DFT results

At the DFT (PBEsol) level, monoclinic Ba-Zn-Sn compound BaZnSn [C2/m] shows a crystal density of 6.434 g/cm³, a mean nearest-neighbour distance of 2.968 Å, an a-axis lattice constant of 11.48 Å, a length of lattice vector b of 4.975 Å, a lattice constant c of 8.088 Å and a ∠(a, c) of the conventional cell of 134.1 °.
At the DFT (PBEsol) level, tetragonal LiCd₂GaS₄ (lithium cadmium gallium sulfide) [I-42m] shows a theoretical VBM–CBM gap of 1.96 eV.
According to r2SCAN meta-GGA, orthorhombic ordered Ge₀.₁₂₅Si₀.₈₇₅ [Pmm2] has a frequency of the lowest Γ-point optical mode (negative values denote imaginary frequencies) of 112.4 cm-1, a mean phonon thermal conductivity κph at a temperature of 300 K of 65.26 W/mK and a directionally averaged lattice thermal conductivity at 300 K without isotope scattering of 72.09 W/mK.
According to r2SCAN+D3(BJ)-ATM+SOC, triclinic In₂Al₂N₂PAs [P1] has a cell volume per atom of 17.4 A^3/atom.
At the r2SCAN meta-GGA level, chalcopyrite TlCuTe₂ (ε_biax = -0.5% in the (001) plane) shows a cell volume per atom of 31.3 A^3/atom.
At the HSE06 hybrid DFT level, La2Al2SeS3 [Pm] shows a theoretical VBM–CBM gap of 1.27 eV.
At the r2SCAN meta-GGA level, rhombohedral Pb₇S₅Se₂ [R-3m] (remark: doubtful) shows a direction-averaged hole mass mh (harmonic mean) of 0.147 m₀.
According to DFT-LDA, Cu3Au-type Pt₃Ti (remark: without LO-TO splitting) has a highest-frequency Γ mode without LO–TO splitting of 181 cm-1.
According to r2SCAN meta-GGA, orthorhombic ordered In₀.₆Ga₀.₄P₀.₈As₀.₂ [Imm2] (remark: without LO-TO splitting) has a highest-frequency Γ mode without LO–TO splitting of 351 cm-1.
At the HSEsol level, tetragonal Mn-Fe-Zn compound MnFeZn₄ [P4/mmm] shows a density of states within about 0.2 eV of the Fermi energy of 0.252 states/eV per atom, a spin polarization P close to the Fermi level of -23.39 % and a highest spin moment of any atom of 4.140 μ_B.
At the DFT-LDA level, trigonal Ba₂H₃Cl [P-3m1] shows a cell volume per atom of 19.0 A^3/atom.
According to DFT-LDA, orthorhombic V-Au compound VAu [Cmmm] has a density of states within about 0.2 eV of the Fermi energy of 1.198 states/eV per atom and an average vF of 2.458 10⁵ m/s.